Simulation summary

| Formula | Case | Functional | Remark | Result |
|---|---|---|---|---|
| thermal ALD of CuAl on Al/Cu-terminated η2-CuAl(001) (axes b < c < a) from Cu(hfac)(cod), then Al(CH3)3 | doses: 10 Pa for 2 s then 100 Pa for 10 s, with 5 s purges, cod: 1,5-cyclooctadiene, hfac: hexafluoroacetylacetonate | a mean-field microkinetic model on RPBE//rev-vdW-DF2 (worse than guessing on published processes) | this model missed its lab check; the precursor already loosens a ligand as it lands; the model has no sink for the precursor's carbon, so any that stays limits growth; saturation is unsure, as dense layers rebuild the surface; no growth of CuAl, with solid Al2O3 favoured; that may be false, as this functional puts deposition too far uphill | net Al atom uptake per ALD cycle at 100 °C 0.00 atoms/nm²; net Cu atom uptake per ALD cycle at 100 °C 0.00 atoms/nm²; net Al atom uptake per ALD cycle at 200 °C 0.00 atoms/nm²; net Cu atom uptake per ALD cycle at 200 °C 0.00 atoms/nm² |
| thermal ALD of Ni2Al3 on Al-terminated Ni2Al3(10-11) from Ni(EtCp)2, then AlH3(N(CH3)3) | doses: 10 Pa for 2 s then 100 Pa for 10 s, with 5 s purges | a mean-field microkinetic model on r2SCAN+rVV10//rev-vdW-DF2 (worse than guessing on published processes) | this model missed its lab check; the model has no sink for the precursor's carbon, so any that stays limits growth; the cycles deposit an excess of the co-reactant's metal, with solid Al4C3 favoured; the co-reactant alone keeps depositing its own metal | net Al atom uptake per ALD cycle at 100 °C 34 atoms/nm²; net Ni atom uptake per ALD cycle at 100 °C 0.00 atoms/nm²; net Al atom uptake per ALD cycle at 200 °C 25000 atoms/nm²; net Ni atom uptake per ALD cycle at 200 °C 0.0065 atoms/nm² |
| thermal ALD of ZrAl3 on Al-terminated D0₂₃-ZrAl3(110) from ZrBr4, then Al(CH3)3, then H2 | doses: 10 Pa for 2 s then 100 Pa for 10 s then 100 Pa for 10 s, with 5 s purges | a mean-field microkinetic model on RPBE//rev-vdW-DF2 (worse than guessing on published processes) | this model missed its lab check; saturation is unsure, as dense layers rebuild the surface; the cycles deposit an excess of the co-reactant's metal, with solid C favoured; the co-reactant alone keeps depositing its own metal | net Al atom uptake per ALD cycle at 400 °C 23 atoms/nm²; net Zr atom uptake per ALD cycle at 400 °C 0.015 atoms/nm² |
| thermal ALD of RuAl on Al-terminated RuAl(100) from [RuCl2(CO)3]2, then Al(CH3)2Cl, then H2 | doses: 10 Pa for 2 s then 100 Pa for 10 s then 100 Pa for 10 s, with 5 s purges | a mean-field microkinetic model on optB88-vdW//rev-vdW-DF2 (worse than guessing on published processes) | this model missed its lab check; growth from the precursor alone may be false; the model has no sink for the precursor's carbon, so any that stays limits growth; saturation is unsure, as dense layers rebuild the surface; self-limited growth, off the film's composition, with solid C favoured; the amount may depend on the film's assumed reach | net Al atom uptake per ALD cycle at 400 °C 5.2 atoms/nm²; net Ru atom uptake per ALD cycle at 400 °C 2.7 atoms/nm² |
| thermal ALD of NiAl on Al/Ni-terminated NiAl(110) from Ni(dmap)2, then Al(N(CH3)2)3, then H2 | doses: 10 Pa for 2 s then 100 Pa for 10 s then 100 Pa for 10 s, with 5 s purges, dmap: 1-dimethylamino-2-propoxide | a mean-field microkinetic model on RPBE//rev-vdW-DF2 (worse than guessing on published processes) | this model missed its lab check; growth from the precursor alone may be false; the model has no sink for the precursor's carbon, so any that stays limits growth; saturation is unsure, as dense layers rebuild the surface; no growth of NiAl, with solid C favoured; that may be false, as this functional puts deposition too far uphill | net Al atom uptake per ALD cycle at 200 °C 0.00 atoms/nm²; net Ni atom uptake per ALD cycle at 200 °C 0.00 atoms/nm²; net Al atom uptake per ALD cycle at 300 °C 0.00 atoms/nm²; net Ni atom uptake per ALD cycle at 300 °C 0.00 atoms/nm² |
| thermal ALD of CuAl2 on Al/Cu-terminated θ-CuAl2(101) from Cu(hfac)2, then Al(CH3)2Cl, then H2 | doses: 10 Pa for 2 s then 100 Pa for 10 s then 100 Pa for 10 s, with 5 s purges, hfac: hexafluoroacetylacetonate | a mean-field microkinetic model on RPBE//rev-vdW-DF2 (worse than guessing on published processes) | this model missed its lab check; the precursor already loosens a ligand as it lands; the model has no sink for the precursor's carbon, so any that stays limits growth; some by-products' volatility is assumed; saturation is unsure, as dense layers rebuild the surface; the cycles deposit an excess of the co-reactant's metal, with solid C favoured | net Al atom uptake per ALD cycle at 300 °C 3.0 atoms/nm²; net Cu atom uptake per ALD cycle at 300 °C 0.00 atoms/nm² |
| Al3Sc grown by thermal ALD on Al/Sc-terminated Al3Sc(111) with sequential pulses of Sc(Me-AMD)3, AlCl3 and finally H2 | doses: 10 Pa for 2 s then 100 Pa for 10 s then 100 Pa for 10 s, with 5 s purges, Me-amd: N,N'-dimethylacetamidinate | a mean-field microkinetic model on rev-vdW-DF2 (worse than guessing on published processes) | this model missed its lab check; the precursor already loosens a ligand as it lands; the model has no sink for the precursor's carbon, so any that stays limits growth; saturation is unsure, as dense layers rebuild the surface; no growth of Al3Sc, with solid ScN favoured; that may be false, as this functional puts deposition too far uphill | net Al atom uptake per ALD cycle at 200 °C 0.00 atoms/nm² |